Crystal  Case  Functional  Remark  Result
amorphous Ta2O5 with 4.7 OH per nm²  reaction Ru(tmm)(CO)3 → Ru(tmm)(CO)2* + CO (Ru(tmm)(CO)3 = tricarbonyl(trimethylenemethane)ruthenium) at a full inhibitor layer of acetic acid (bound by AcOH + OH* → C2H3O2* + H2O; 3.9 per nm²), 1.27 nm² cell, gas at 10 Pa  transition-state theory on optB88-vdW//r2SCAN+rVV10  not checked against measurements; an unconfirmed saddle; one patch of a glass that a learned potential made; the reference layer relaxed to a lower form; the slab has a lower form; with estimated vibrations  Arrhenius Ea of the reaction from the adsorbed state at 250 °C 1.62 eV; base-10 logarithm of the unimolecular rate constant from the adsorbed state in s⁻¹ at 250 °C -2.5; log10 of the backward rate constant (s⁻¹) at 250 °C 9.3; log10 γ (γ = reaction probability per collision) at 250 °C -11.2
bare TiN(100)  reaction MoO2Cl2 → MoO2Cl* + Cl* at a full inhibitor layer of diethyl sulfide (bound by Et2S → C2H5S* + C2H5*; 2.2 per nm²), 1.78 nm² cell, gas at 10 Pa  transition-state theory on rev-vdW-DF2//r2SCAN+rVV10  not checked against measurements; its electronic state is in doubt; with estimated vibrations  Arrhenius Ea of the reaction from the adsorbed state at 400 °C 1.03 eV; base-10 logarithm of the unimolecular rate constant from the adsorbed state in s⁻¹ at 400 °C 5.5; log10 of the backward rate constant (s⁻¹) at 400 °C 3.2; log10 of the gross forward rate per site in s⁻¹ at 400 °C, not corrected for the reverse reaction 4.1
amorphous Si3N4 film surface with NH2 and NH site densities of 4.3 and 4.3 nm⁻², respectively  reaction [C2HN3]H* + RuO4 → [C2HN3]ORuO2(OH)* at a full inhibitor layer of 1,2,4-triazole (bound by triazole + NH2* → C2H2N3* + NH3; 3.4 per nm²), 1.16 nm² slab cell, gas phase at 10 Pa  transition-state theory on rev-vdW-DF2//r2SCAN+rVV10  not checked against measurements; its edge-sharing tetrahedra may be unusually reactive; one patch of a glass that a learned potential made; the slab has a lower form; with estimated vibrations  Arrhenius Ea of the reaction from the adsorbed state at 250 °C 1.08 eV; base-10 logarithm of the unimolecular rate constant from the adsorbed state in s⁻¹ at 250 °C 1.3; log10 of the backward rate constant (s⁻¹) at 250 °C -6.2; log10 γ (γ = reaction probability per collision) at 250 °C -10.5
methylated a-SiO2 (SiOCH model) with 2.8 Si-CH3 and 1.4 OH per nm²  reaction [C8H17O3P]H* + Ru(EtCp)2 → [C8H17O3P]Ru(EtCp)* + EtCpH (Ru(EtCp)2 = bis(ethylcyclopentadienyl)ruthenium) at a full inhibitor layer of octylphosphonic acid (bound by OctPO3H2 + OH* → PC8H18O3* + H2O; 0.7 per nm²), 1.45 nm² slab cell, gas phase at 10 Pa  transition-state theory on HSE06-D3(BJ)//r2SCAN+rVV10  not checked against measurements; an unconfirmed saddle; one patch of a glass that a learned potential made; the slab may have a lower form; with estimated vibrations  Arrhenius Ea of the reaction from the adsorbed state at 250 °C 2.22 eV; base-10 logarithm of the unimolecular rate constant from the adsorbed state in s⁻¹ at 250 °C -8.2; log10 of the backward rate constant (s⁻¹) at 250 °C 5.6; log10 of the gross forward rate per site in s⁻¹ at 250 °C, not corrected for the reverse reaction -13.6
bare Cu(111)  reaction Ru(EtCp)2 → C14H17Ru* + H* (by C-H scission; Ru(EtCp)2 = bis(ethylcyclopentadienyl)ruthenium) at a full inhibitor layer of CF3COOH (bound by CF3COOH → C2O2F3* + ½ H2; 6.1 per nm²), less one molecule per cell,, 1.48 nm² cell, gas at 10 Pa  transition-state theory on rev-vdW-DF2//r2SCAN+rVV10  not checked against measurements; the adsorbed precursor is ionized, so this holds only at about one per cell; with estimated vibrations  Arrhenius Ea of the reaction from the adsorbed state at 250 °C 1.45 eV; base-10 logarithm of the unimolecular rate constant from the adsorbed state in s⁻¹ at 250 °C -0.1
bare Mo(110)  reaction Mo(PhEt)2 → C16H19Mo* + H* (by C-H scission; Mo(PhEt)2 = bis(ethylbenzene)molybdenum) at a full inhibitor layer of butanethiol (bound by BuSH → C4H9S* + ½ H2; 5.9 per nm²), 1.54 nm² cell, gas at 10 Pa  transition-state theory on optB88-vdW//r2SCAN+rVV10  not checked against measurements; from a constrained structure, not a true saddle; the inhibitors move aside, over an unknown barrier; with estimated vibrations  Arrhenius Ea of the reaction from the adsorbed state at 250 °C 4.41 eV; base-10 logarithm of the unimolecular rate constant from the adsorbed state in s⁻¹ at 250 °C -30.0
clean (0001) surface of ruthenium  reaction CoCp(CO)2 → Co(C5H5)(CO)* + CO* (CoCp(CO)2 = dicarbonyl(cyclopentadienyl)cobalt) at a full inhibitor layer of aniline (bound by aniline → C6H6N* + ½ H2; 1.9 per nm²), 1.57 nm² slab cell, gas phase at 10 Pa  transition-state theory on optB88-vdW//r2SCAN+rVV10  not checked against measurements; its electronic state is in doubt; with estimated vibrations  Arrhenius Ea of the reaction from the adsorbed state at 250 °C 0.32 eV; base-10 logarithm of the unimolecular rate constant from the adsorbed state in s⁻¹ at 250 °C 10.0; log10 of the backward rate constant (s⁻¹) at 250 °C 4.1; log10 of the gross forward rate per site in s⁻¹ at 250 °C, not corrected for the reverse reaction 4.2
bare W(110)  reaction Hhfac → hfac* + H* (by O-H scission; Hhfac = hexafluoroacetylacetone (enol)), 1.13 nm² cell, gas at 10 Pa  transition-state theory on rev-vdW-DF2//r2SCAN+rVV10  this method missed its lab check on sticking probabilities  Arrhenius Ea of the reaction from the adsorbed state at 250 °C 0.75 eV; base-10 logarithm of the unimolecular rate constant from the adsorbed state in s⁻¹ at 250 °C 6.5; log10 of the backward rate constant (s⁻¹) at 250 °C -7.0; log10 γ (γ = reaction probability per collision) at 250 °C 0.0
OH-terminated amorphous Al2O3 (7.2 OH nm⁻²)  reaction C6H4N3* + H2 → benzotriazole + H* at a full inhibitor layer of benzotriazole (bound by benzotriazole + OH* → C6H4N3* + H2O; 3.6 per nm²), 1.11 nm² slab cell, gas phase at 10 Pa  transition-state theory on optB88-vdW//r2SCAN+rVV10  r2SCAN+rVV10 missed its lab check on layers' densities and losses; includes a surface proton's move; one patch of a glass that a learned potential made; other bonds change too; the slab has a lower form  Arrhenius Ea of the reaction from the adsorbed state at 250 °C 1.75 eV; base-10 logarithm of the unimolecular rate constant from the adsorbed state in s⁻¹ at 250 °C -6.1